Calculations on an YSc4(110) slab in I4/mmm, No. 139 (film thickness 7.0 Å) with r²SCAN yield a density of states within about 0.2 eV of the Fermi level of 2.349 states/eV per atom.

With vdW-DF, we obtain for As substituting for C in H3Sn2PCO3Cl2 in P-1 (1 in 4) (remark: doubtful: it includes the strain energy of another functional's geometry) a substitution energy of 3.20 eV.

Calculations on a (010) film of BeZnTe2 (film thickness ca. 8 Å, Miller–Bravais indices {11-20} in the hexagonal parent, S substitution at the outermost Te positions) with HISS yield an electron affinity of 2.84 eV.

Calculations on a Na2PdH6(111) slab in Fm-3m, No. 225 (film thickness 12.5 Å) with HSE06 yield a surface energy of 0.17 J/m².

With r²SCAN, we obtain for a sheet of nickel diselenide an electron affinity of 4.94 eV.

With GGA-PBEsol, we obtain for MgCu2SiTe4 in Pmn2_1, No. 31 a mean electron effective mass of 0.35 electron masses.

Calculations on Cd substituting for Fe in cubic perovskite SrFeO3 in Pm-3m (1 in 7) with PBEsol+DMFT yield a largest lasting moment of a d shell in the paramagnet of 3.456 μB and a largest instantaneous moment of a d shell of 3.651 μB.

With MS0, we obtain for a TiAu2Al(110) slab in P4/mmm, No. 123 (film thickness 4.3 Å) (remark: doubtful: it includes the strain energy of another functional's geometry) a surface energy of 1.30 J/m².

With GGA-PBEsol, we obtain for a Co atom occupying an Au lattice site (next to 4 Ag, 2 Au and 6 Zn) in Au5Ag2Zn5 in C2/m, No. 12 (substitution level 1/15) a substitution energy of 0.96 eV.

Calculations on an InAu3Sn(001) slab in Pmmn, No. 59 (film thickness 9.8 Å) with GAM (remark: doubtful: it includes the strain energy of another functional's geometry) yield a surface energy of 0.28 J/m².

Calculations on a neutral Al vacancy (next to 2 Al, 4 As and 2 Sb) in Al2AsSb in Cm (32-atom cell, from the pure elements) with r²SCAN (remark: doubtful: it includes the strain energy of another functional's geometry) yield a formation energy of 0.68 eV.

With r2SCAN+SOC, we obtain for a neutral vacancy on the N sublattice in W2MoN3 in C2, No. 5 (36-atom supercell) a density of states within about 0.4 eV of the Fermi level of 0.478 states/eV per atom.